Computed values

Compound, Space group, Case, Functional, Remark, Result
Ti-Rh-Pt-Zn compound TiRhPtZn, I-4m2, "(100) slab, 6.0 Å thick", HISS, -, DOS within ~0.2 eV of EF 0.547 states/eV per atom
W2Co, I4/mcm, -, DFT (r2SCAN), -, DOS within ~0.2 eV of EF 0.808 states/eV per atom
Ta-Au compound Ta2Au, Fmmm, -, hybrid DFT (HSE06), -, DOS within ~0.2 eV of EF 0.501 states/eV per atom; Fermi-surface average of vF 6.149 10⁵ m/s
Nb-Au compound NbAu2, P6/mmm, "(10-10) slab, 16.0 Å thick", DFT (r2SCAN), -, DOS within ~0.2 eV of EF 0.645 states/eV per atom
Fe-Ga compound Fe3Ga2, -, "(10-11)-oriented slab, thickness ≈ 8 Å, Cu substituted for the outermost Fe", DFT (r2SCAN), -, DOS within ~0.2 eV of EF 0.535 states/eV per atom; degree of spin polarisation around EF -29.89 %; largest on-site spin moment 2.593 Bohr magnetons
Sc-Al compound Sc5Al3, P4/mmm, -, DFT (LDA), -, DOS within ~0.2 eV of EF 0.889 states/eV per atom
Ca-Sc-Au compound CaScAu4, P4/mmm, -, r2SCAN+rVV10+SOC, -, DOS within ~0.2 eV of EF 0.451 states/eV per atom
Y2ScZr3N6 (yttrium scandium zirconium nitride), C2/m, "(010) slab, 14.7 Å thick", BEEF-vdW, -, DOS within ~0.2 eV of EF 0.402 states/eV per atom
HfZrAs2S2, Imm2, -, HISS, -, DOS within ~0.2 eV of EF 0.125 states/eV per atom
La-Pt-Pd compound La2PtPd2, Immm, -, HSEsol, -, DOS within ~0.2 eV of EF 0.454 states/eV per atom
La-Ga-Al compound LaGaAl3, I4mm, "(100) slab, 10.6 Å thick", DFT (r2SCAN), doubtful, DOS within ~0.2 eV of EF 0.482 states/eV per atom
Sr2Ag6Sn, P-3m1, "(11-20) surface, 11.9 Å film", DFT (r2SCAN), -, DOS within ~0.2 eV of EF 0.365 states/eV per atom
CeSbTe, P4/nmm, -, PBEsol+SOC, -, DOS within ~0.2 eV of EF 2.815 states/eV per atom; largest on-site spin moment 0.494 Bohr magnetons; maximum magnitude of the site-projected orbital moment 0.695 Bohr magnetons
Ni-Al compound Ni5Al, Pmmn, "(010) slab, 11.1 Å thick", DFT (PBEsol), -, DOS within ~0.2 eV of EF 1.322 states/eV per atom; degree of spin polarisation around EF -55.14 %; largest on-site spin moment 0.397 Bohr magnetons
PtAg3, R-3m, "(11-20) surface, 5.6 Å film", WC, -, DOS within ~0.2 eV of EF 0.412 states/eV per atom
MgZrSb, -, "(100) film, about 11 Å thick (on the ordered crystal's own axes), with Cd for the outermost Mg", DFT (r2SCAN), -, DOS within ~0.2 eV of EF 0.392 states/eV per atom
Ti3V2C5, C2/m, "(010) surface, 8.4 Å film", v2-sregTM, -, DOS within ~0.2 eV of EF 0.271 states/eV per atom
RuAl6Si2, P-62m, "(10-10) surface, 17.5 Å film", HISS, -, DOS within ~0.2 eV of EF 0.165 states/eV per atom
Sc2AsSb, P4/mmm, -, hybrid DFT (HSE06), -, DOS within ~0.2 eV of EF 0.085 states/eV per atom
Ti-Pd compound Ti5Pd, Cmmm, "(100) slab, 6.6 Å thick", hybrid DFT (HSE06), -, DOS within ~0.2 eV of EF 1.004 states/eV per atom
Fe2Zr3Si4 (iron zirconium silicide), -, "(010)-oriented slab, thickness ≈ 8 Å, indices referred to the ordered cell", HISS, -, DOS within ~0.2 eV of EF 0.286 states/eV per atom; degree of spin polarisation around EF -5.02 %; largest on-site spin moment 2.764 Bohr magnetons
Cr2HfVN4, R3m, -, hybrid DFT (HSE06), -, DOS within ~0.2 eV of EF 0.086 states/eV per atom; degree of spin polarisation around EF -70.29 %; largest on-site spin moment 2.658 Bohr magnetons
(11-20) Y2TeSe surface, P6_3/mmc, 8.2 Å thick, DFT (r2SCAN), -, DOS within ~0.2 eV of EF 0.651 states/eV per atom
Ca-Pd-Au-Ag compound CaPdAuAg, I-4m2, -, DFT (PBEsol), -, DOS within ~0.2 eV of EF 0.258 states/eV per atom; Fermi-surface average of vF 8.624 10⁵ m/s; shear modulus (VRH average) 38.10 GPa; Young's modulus (Voigt–Reuss–Hill average) 101.4 GPa; second-order elastic constant C11 128.3 GPa; second-order elastic constant C12 80.89 GPa
Fe-Co-Ni compound FeCo3Ni2, P3m1, "(11-20) slab, 6.1 Å thick", DFT (PBEsol), -, DOS within ~0.2 eV of EF 1.287 states/eV per atom; degree of spin polarisation around EF -67.75 %; largest on-site spin moment 2.935 Bohr magnetons
AgIn, P21/m, "(100) surface, 6.5 Å film", DFT (LDA), doubtful, DOS within ~0.2 eV of EF 0.518 states/eV per atom
Ti-Co-Cu compound Ti6CoCu5, Cmm2, "(010) slab, 19.4 Å thick", hybrid DFT (HSE06), -, DOS within ~0.2 eV of EF 0.470 states/eV per atom
Sr-Mg-Au compound SrMg2Au, Cmcm, "(110) slab, 16.4 Å thick", DFT (PBEsol), doubtful, DOS within ~0.2 eV of EF 0.659 states/eV per atom
Ca-Sn compound Ca3Sn, P6_3/m, "(10-11) slab, 12.4 Å thick", DFT (PBEsol), -, DOS within ~0.2 eV of EF 0.688 states/eV per atom
Ta-V-W compound Ta2VW3, P4/mmm, "(110) slab, 6.7 Å thick", DFT (PBEsol), -, DOS within ~0.2 eV of EF 1.036 states/eV per atom
HfSnS2Te2, P2/m, -, r2SCAN+rVV10, -, DOS within ~0.2 eV of EF 0.152 states/eV per atom
Ir-Rh-Zn-Ga compound IrRhZnGa, F-43m, "(110) slab, 4.2 Å thick", v2-sregTM, -, DOS within ~0.2 eV of EF 0.892 states/eV per atom